Calculated properties

When Bi substituting for Sr in SrCa3O4 (space group Pm-3m) (1 in 4) is calculated with HSE06 (remark: doubtful), the total spin moment per cell is 0.250 Bohr magnetons and the largest atomic spin magnetic moment is 0.056 Bohr magnetons.
We ran r2SCAN on the Zn_{Co} defect in V₃Co (space group Pm3̄n, no. 223) (on 1 of 8 sublattice sites) and found that its ΔE_sub is 0.8 eV.
We ran vdW-DF-C09 on the Va_{Au}[0] defect in V₃Au₂ (space group I4/mmm, no. 139) (cell size N_atoms = 25) and found that its mean density of states in a window of roughly ±0.4 eV centred on EF is 0.855 states/eV per atom.
We ran HSE06 on the Va_{Si}[0] defect in AuCu₂SiS₄ (space group I4̄2m, no. 121) (relative to the pure elements, supercell of 32 atoms) (remark: doubtful: it includes the strain energy of another functional's geometry) and found that its defect formation enthalpy ΔHf is 5.4 eV.
We ran PBEsol on Co₄Ni₃Ag (space group P2/m, no. 10) and found that its mean density of states in a window of roughly ±0.4 eV centred on EF is 1.137 states/eV per atom, its electron spin polarization in an energy window around EF is -70.10 % and its largest atomic spin magnetic moment is 1.760 Bohr magnetons.
When a 2D sheet of TiTe₂ (titanium ditelluride) (space group P6₃mc, no. 186) (layer number N = 1) is calculated with r²SCAN+D3(BJ)-ATM+SOC, the energy of cleavage is 0.3 J m⁻².
We ran TM on the Va_{S}[0] defect in Hg₆S₂Se₃Te (space group P4̄m2, no. 115) (relative to the pure elements, supercell of 24 atoms) (remark: doubtful: it includes the strain energy of another functional's geometry) and found that its defect formation enthalpy ΔHf is 0.8 eV.
When Fe₂Pt₅Ni₃ (space group P4/mmm, no. 123) is calculated with HSE12s, the mean density of states in a window of roughly ±0.4 eV centred on EF is 0.265 states/eV per atom, the electron spin polarization in an energy window around EF is -29.40 % and the largest atomic spin magnetic moment is 3.606 Bohr magnetons.
We ran r²SCAN+SOC on a neutral Ir vacancy in BaCaIr2N2 (space group P-4m2) (24-atom cell, from the pure elements) (remark: doubtful: it includes the strain energy of another functional's geometry) and found that its defect formation enthalpy ΔHf is 1.2 eV.
We ran r2SCAN on the (010) SrCaGa₂ surface (space group Amm2, no. 38) (film thickness 4.1 Å) and found that its workfunction is 2.2 eV.
When the (100) surface of In3Al2P4As (space group C2) (18.2 Å film) is calculated with r²SCAN+D3(BJ) (remark: doubtful: it includes the strain energy of another functional's geometry), the surface energy per unit area is 1.7 J m⁻².
We ran PBEsol on Sc substituting for Ta (next to 3 Au, 1 Ta and 12 V) in Ta3V8Au (space group P3m1) (16.7% Sc) and found that its mean density of states in a window of roughly ±0.4 eV centred on EF is 1.028 states/eV per atom.
We ran PBEsol on CuInCl4 (space group I-4) (remark: doubtful: two programs disagree under PBEsol) and found that its isotropic Poisson ratio (VRH) is 0.202.
When NbV₅Ni₂ (space group P4̄m2, no. 115) is calculated with r2SCAN, the mean density of states in a window of roughly ±0.4 eV centred on EF is 1.254 states/eV per atom, the Voigt–Reuss–Hill shear modulus is 96.77 GPa, the Hill Young's modulus EH is 251.4 GPa, the E_mix (ref. V₃Ni and Nb₃Ni, both Pm3̄n) is 33.81 meV/atom, the isotropic Poisson ratio (VRH) is 0.299 and the longitudinal sound velocity vl (polycrystalline) is 6.771 km/s.
We ran SevenNet-l3i5 (machine-learned potential) on the Sr_{Y}[0] defect (site 1 of 3) in SrY₃Zn₄ (space group P4/mmm, no. 123) (relative to the pure elements, supercell of 32 atoms) and found that its defect formation enthalpy ΔHf is 0.5 eV.
We ran r2SCAN on a (100) film of La2AgSn2 (about 8 Å thick (on the ordered crystal's own axes), with Y for the outermost La) and found that its mean density of states in a window of roughly ±0.2 eV centred on EF is 0.609 states/eV per atom.
We ran PBEsol on the (0001) hcp erbium surface (film thickness 8.6 Å) (remark: doubtful) and found that its net spin moment is 2.0 μB per atom.
When the Ta_{Se} defect in beta-indium monoselenide (space group P6₃/mmc, no. 194) (on 1 of 16 sublattice sites) is calculated with r2SCAN (remark: doubtful: it includes the strain energy of another functional's geometry), the ΔE_sub is 5.5 eV.
We ran HSE06 on the Cs_{Ba} defect in BaAgBi (space group P6₃/mmc, no. 194) (on 1 of 8 sublattice sites) and found that its calculated E_LUMO − E_HOMO is 0.000 eV.
When the W_{Zr} defect in Sc₃Zr₃FeBi₂ (space group P6̄2m, no. 189) (11.1% W doping) is calculated with r2SCAN (remark: doubtful: the cells may differ in a second way, such as a distortion that only some of them made, so their differences needn't come from the stated change), the mean dopant-site bond length (CN = 2) is 2.322 angstrom.
When the In_{Si} defect in V₂Si₂O₇ (space group C2/m, no. 12) (on 1 of 6 sublattice sites) is calculated with PBEsol, the mean density of states in a window of roughly ±0.4 eV centred on EF is 0.313 states/eV per atom, the electron spin polarization in an energy window around EF is 99.12 %, the total spin moment per cell is 11 Bohr magnetons and the largest atomic spin magnetic moment is 1.561 Bohr magnetons.
When the (101̄0) CaC₆ surface (space group R3̄m, no. 166) (film thickness 6.2 Å) is calculated with PBEsol, the workfunction is 3.3 eV.
We ran r2SCAN on CdSnAs₂ (cadmium tin arsenide) (space group P4̄m2, no. 115) and found that its lattice constant a is 4.276 angstrom, its cell parameter along the c axis is 6.209 angstrom, its D_calc is 5.572 g/cm3, its average nearest-neighbor distance is 2.640 angstrom and its mean Sn–neighbor distance (4 nearest neighbors) is 2.646 angstrom. Experiment gives CdSnAs2 (chalcopyrite, I-42d) a density of 5.72 g/cm³.
When the Ga_{Si} defect (site 2 of 5) in SnSi₅ (space group Cmc2₁, no. 36) (on 1 of 30 sublattice sites) is calculated with rev-vdW-DF2 (remark: doubtful: it includes the strain energy of another functional's geometry), the ΔE_sub is 0.0 eV.
When ZrTiMoIr (space group F-43m) is calculated with HSE06, the mean density of states in a window of roughly ±0.4 eV centred on EF is 0.593 states/eV per atom.
We ran PBEsol on Co₅Cu₂ (space group C2/m, no. 12) and found that its E_f is 0.1 eV per atom.
When BaPbZr2O6 (space group Imm2) is calculated with r2SCAN, the E_f is -3.2 eV per atom.
We ran r2SCAN on the (001) CoCu₂ surface (space group I4/mmm, no. 139) (film thickness 11.0 Å) and found that its net spin moment is 0.6 μB per atom.
We ran MS-B86bl on the Sc_{Zr}[0] defect (next to 5 Mg, 1 Sc and 6 Zr) in Mg₃ScZr₂ (space group C2/m, no. 12) (relative to the pure elements, supercell of 36 atoms) (remark: doubtful: it includes the strain energy of another functional's geometry) and found that its defect formation enthalpy ΔHf is 0.0 eV.
When a thin film exposing the (110) face of PtSi (platinum silicide) (~8 Å thick, outermost Si replaced by Al) is calculated with HSE06, the calculated band gap is 0.0 eV.
We ran LDA on the Va_{Ga}[0] defect (site 1 of 2) in BaSrGa₂Al₂ (space group P4mm, no. 99) (cell size N_atoms = 24) and found that its mean density of states in a window of roughly ±0.4 eV centred on EF is 0.505 states/eV per atom.
We ran HSE06 on the Va_{Zn}[0] defect (site 1 of 2) in Mg₃Zn₃S₅Se (space group Cm, no. 8) (relative to the pure elements, supercell of 36 atoms) and found that its defect formation enthalpy ΔHf is 4.8 eV.